Compound  System  Method  Remark  Initial-state chemical shift of the In 1s binding energy from its mean in the defect-free film [eV]  Initial-state In 1s core-level binding energy shift relative to the same atom in the defect-free structure [eV]
amorphous InGaZnO4 of low density (5.24 g/cm³)  In atom (bonded to 6 O; 3.34 Å from the defect) at an O vacancy (charge 0; the missing O was bonded to 2 Ga and 1 Zn; nearest metals Zn at 1.5 Å, Ga at 1.5 Å, Ga at 2.6 Å, In at 3.3 Å and In at 3.8 Å)  r²SCAN  not checked against measurements; a learned potential made the glass; includes a lasting rearrangement of the glass; with the core hole its sign may differ  -0.37  0.03
non-crystalline In–Ga–Zn oxide with [In]:[Ga]:[Zn] = 1:1:4  In atom (neighbours O at 2.10, 2.13, 2.13, 2.17 and 2.19 Å; nearest metal Ga at 2.98 Å; 2.29 Å from the defect) at an O vacancy (charge +2; the missing O was bonded to 1 In, 1 Ga and 1 Zn; nearest metals In at 2.3 Å, Zn at 2.5 Å, Ga at 2.7 Å, In at 3.4 Å and In at 3.5 Å)  r²SCAN  not checked against measurements; a learned potential made the glass; without the cell's charged background, about 0.2 eV higher per unit of positive charge; with the core hole its sign may differ  0.34  0.60
non-crystalline In–Ga–Zn oxide with [In]:[Ga]:[Zn] = 4:2:3  In atom (bonded to 6 O; to 5 O without the defect; 3.78 Å from the defect) at an O vacancy (charge +2; the missing O was bonded to 2 In and 1 Zn; nearest metals Zn at 2.0 Å, In at 2.4 Å, In at 2.6 Å, In at 3.1 Å and Zn at 3.1 Å)  r²SCAN  not checked against measurements; a learned potential made the glass; without the cell's charged background, about 0.2 eV higher per unit of positive charge; with the core hole its sign may differ  -0.31  0.05
a-In-Zn-O (cation ratio In:Zn = 1:2)  In atom (bonded to 5 O; 2.75 Å from the defect) at interstitial H (charge -1; as a hydroxyl; nearest metals Zn at 2.3 Å, Zn at 2.4 Å, Zn at 2.5 Å, In at 2.8 Å and Zn at 3.0 Å)  r²SCAN  not checked against measurements; a learned potential made the glass; metals trap two of the electrons, and in HSE06 such forms are almost never as stable as charge +1; without the cell's charged background, about 0.2 eV higher per unit of positive charge; with the core hole its sign may differ  0.16  -0.07
a-In-Ga-O (cation ratio In:Ga = 1:1)  In atom (bonded to 5 O and 1 H; to 6 O without the defect; 2.00 Å from the defect) at interstitial H (charge -1; as H on metal; nearest metals Ga at 1.7 Å, In at 2.0 Å, Ga at 2.7 Å, In at 3.3 Å and In at 3.3 Å)  r²SCAN  not checked against measurements; a learned potential made the glass; usually not the lowest form at this charge; without the cell's charged background, about 0.2 eV higher per unit of positive charge; with the core hole its sign may differ  -0.02  0.01
amorphous In-Zn oxide (In:Zn = 5:1)  In atom (bonded to 5 O; 3.40 Å from the defect) at interstitial H (charge -1; as H on metal; nearest metals In at 1.9 Å, In at 2.3 Å, Zn at 2.6 Å, Zn at 2.9 Å and In at 3.2 Å)  r²SCAN  not checked against measurements; a learned potential made the glass; usually not the lowest form at this charge; without the cell's charged background, about 0.2 eV higher per unit of positive charge; with the core hole its sign may differ  0.10  0.13
non-crystalline In–Ga–Zn oxide with [In]:[Ga]:[Zn] = 1:3:2  In atom (bonded to 4 O; to 5 O without the defect; 3.51 Å from the defect) at an O vacancy holding two H (charge 0; as two H on metals; the missing O was bonded to 2 In, 1 Ga and 1 Zn; nearest metals In at 1.6 Å, Ga at 1.8 Å, Zn at 2.7 Å, In at 3.3 Å and Ga at 3.8 Å)  r²SCAN  not checked against measurements; a learned potential made the glass; the structure isn't a minimum in HSE06; includes a lasting rearrangement of the glass; with the core hole its sign may differ  0.33  0.01
non-crystalline In–Ga–Zn oxide with [In]:[Ga]:[Zn] = 5:1:3  In atom (bonded to 5 O; to 6 O without the defect; 2.38 Å from the defect) at an O vacancy (charge 0; the missing O was bonded to 3 In; nearest metals In at 2.0 Å, Zn at 2.2 Å, In at 2.4 Å, In at 2.5 Å and In at 2.9 Å)  r²SCAN  not checked against measurements; a learned potential made the glass; the structure isn't a minimum in HSE06; it may ionize in a larger cell; with the core hole its sign may differ  0.26  0.34